YPdGa (P-62m); TM; density of states within about 0.2 eV of the Fermi level 0.660 states/eV per atom
Bi2OSr5Te (P4/mmm, #123), P = 1.5 GPa; r2SCAN; electron effective mass 0.24 electron masses
AsO2 (C2/c); GW (G₀W₀@r2SCAN); computed smallest direct gap 3.958 eV
Na2MnSnO4 (P2/m), spins alternating (010) planes; r2SCAN; largest spin moment on one atom 4.507 μB; energy relative to the ferromagnetic start -9.76 meV per Mn atom
C20H8S2 (P2_1/c, #14), P = 4.5 GPa; rVV10; electron effective mass 2.63 electron masses
AlBGaP3 (Cm, #8); SevenNet-0 (machine-learned potential); formation energy -0.35 eV per atom
CuNiPdSi3Y3 (P-6, #174); r2SCAN; density of states within about 0.2 eV of the Fermi level 0.283 states/eV per atom; shear modulus (Hill average) 59.32 GPa; Young's modulus (Hill average) 151.3 GPa; elastic constant C11 170.2 GPa; elastic constant C12 70.50 GPa; elastic constant C13 84.69 GPa
Cd2HgMg3Te6 (Cm, #8), uniaxial strain ∥ [100]: -1.5%; M06-SX; computed smallest direct gap 1.947 eV
RuTaW6 (P4/mmm, #123); PET-OMat-S (machine-learned potential); shear modulus (Hill average) 118.4 GPa; Young's modulus (Hill average) 310.7 GPa; elastic constant C11 436.6 GPa; elastic constant C12 194.5 GPa; elastic constant C13 200.3 GPa; elastic constant C33 419.0 GPa
C13H10N4O5 (C2, #5), -3% isotropic strain within the (010) plane; rVV10 (remark: doubtful); hole mass (harmonic mean over directions) 2.500 m_e
chalcopyrite AgGaSe2 (I-42d), +3.38% shear strain between [001] and [110]; r2SCAN50; computed smallest direct gap 3.861 eV; median energy of the optical transitions 8.454 eV; vs experimental value: unstrained AgGaSe2 (I-42d): band gap = 1.8 eV
BiCa2Sb3Sn4 (Pm, #6), P = 4 GPa; PBEsol; lattice constant a 4.444 Å; lattice constant b 4.502 Å; lattice constant c 12.85 Å; density 7.406 g/cm³; mean distance to the nearest neighbour 3.163 Å; shortest distance from Bi to its first shell of neighbours 3.159 Å
CoFeBi2O8 (Cmmm), +1.5% biaxial strain in the (100) plane; WC (remark: doubtful: the result may owe much to the strain of another method's geometry); largest spin moment on one atom 2.102 μB
Al3GaInN7Y2 (Cm, #8); r2SCAN (remark: doubtful); hole mass (harmonic mean over directions) 4.904 m_e
trigonal FeGa2S4, AFM, alternating (10-10) planes; rev-vdW-DF2; density 3.870 g/cm³; mean distance to the nearest neighbour 2.293 Å
AsS2 (P-3m1, #164); PET-OMAD-S (machine-learned potential) (remark: doubtful: it includes the strain energy of another functional's geometry); formation energy -0.02 eV per atom